DFT results

When Zr2IrZn [Amm2] is calculated with r2SCAN, the unscreened intraband plasma energy is 2.89 eV, the smallest principal Drude plasma energy ħω_p is 1.84 eV, the energy of the lowest-lying plasmon is 15.10 eV, the Q$_{LSP}$ (−ε′/ε″) at 633 nm is 0.16, the solar absorptance at zero transmittance is 40 % and the VLT (10 nm film) is 24 %. We ran r2SCAN on ScPdZn$_{11}$ [C2/m, No. 12] and found that its 3d orbital population per Sc atom (occupied states) is 2.3, its scandium 3d band centre (filled states only, Fermi level at zero) is -1.51 eV, its 4d orbital population per Pd atom (occupied states) is 9.6, its palladium 4d band centre (filled states only, Fermi level at zero) is -3.68 eV, its 3d orbital population per Zn atom (occupied states) is 10 and its zinc 3d band centre (filled states only, Fermi level at zero) is -7.71 eV. We ran r2SCAN on MoMn$_{2}$P$_{12}$ [C2/c, No. 15] and found that its band gap pressure coefficient is 1.3 meV/GPa, its calculated volume deformation potential of the band gap a$_{V}$ is -0.19 eV, its calculated dE_g^dir/d ln V is -0.63 eV and its bulk modulus is 149 GPa. We ran r2SCAN on Co$_{8}$Pt [I4/mmm, No. 139] (remark: metallic, and in good metals electrons carry most of the heat) and found that its K/G is 1.98, its longitudinal wave velocity is 5.61 km s⁻¹, its sound velocity v$_{T}$ (shear mode) is 3.08 km s⁻¹, its mean sound speed is 3.44 km s⁻¹, its Debye temp. is 454 K and its κ$_{min}$ is 1.3 W/mK. We ran r2SCAN on CaNiRhGe$_{2}$ [I$\bar{4}$m2, No. 119] and found that its resistivity × MFP, worst axis is 14.2 ×10⁻¹⁶ Ω m² and its degree of spin polarization of the current is 15 %. We ran r2SCAN on TiIrO$_{4}$ [Pc, No. 7] and found that its 3d orbital population per Ti atom (occupied states) is 1.9, its mean energy of the filled titanium 3d states measured from the valence band edge is -4.79 eV, its 5d orbital population per Ir atom (occupied states) is 6.7, its mean energy of the filled iridium 5d states measured from the valence band edge is -3.59 eV, its 2p orbital population per O atom (occupied states) is 4.9 and its mean energy of the filled oxygen 2p states measured from the valence band edge is -4.59 eV. We ran r2SCAN on CeThPu2N4 [P2/m] and found that its magnitude of the Ce spin magnetic moment with spin-orbit coupling is 0.44 μ_B, its magnitude of the Pu spin magnetic moment with spin-orbit coupling is 4.19 μ_B and its magnitude of the N spin magnetic moment with spin-orbit coupling is 0.13 μ_B. When AgMoAsO6 [P-31c] is calculated with r2SCAN, the energy above the ground-state hull is 99 meV atom⁻¹, the atomisation energy per atom is 4.53 eV/atom and the crystal density is 5.59 g/cc. We ran r2SCAN+U on BaHoCo$_{4}$O$_{7}$ [Cmc2$_{1}$, No. 36] and found that its 5p orbital population per Ba atom (occupied states) is 5.9, its mean energy of the filled barium 5p states measured from the valence band edge is -12.19 eV, its 5d orbital population per Ho atom (occupied states) is 1.2, its mean energy of the filled holmium 5d states measured from the valence band edge is -3.60 eV, its 3d orbital population per Co atom (occupied states) is 7.1 and its mean energy of the filled cobalt 3d states measured from the valence band edge is -3.17 eV. We ran r2SCAN+rVV10 on Rb2SiAs2 [Ibam] and found that its 4p orbital population per Rb atom (occupied states) is 6.0, its mean energy of the filled rubidium 4p states measured from the valence band edge is -12.11 eV, its 3p orbital population per Si atom (occupied states) is 2.5, its 4s orbital population per As atom (occupied states) is 1.7, its mean energy of the filled arsenic 4s states measured from the valence band edge is -10.11 eV and its 4p orbital population per As atom (occupied states) is 4.1. We ran r2SCAN on Fe$_{2}$Pd$_{4}$Au$_{3}$ [C2/m, No. 12] and found that its net spin moment is 0.83 μB/atom. We ran r2SCAN+rVV10 on Ca$_{2}$AgSb$_{2}$ [C2/m, No. 12] and found that its Ca 3d contribution to N(E$_{F}$) in states per eV per Ca atom is 0.057, its Ag 4d contribution to N(E$_{F}$) in states per eV per Ag atom is 0.015, its Sb 5s contribution to N(E$_{F}$) in states per eV per Sb atom is 0.007 and its Sb 5p contribution to N(E$_{F}$) in states per eV per Sb atom is 0.12.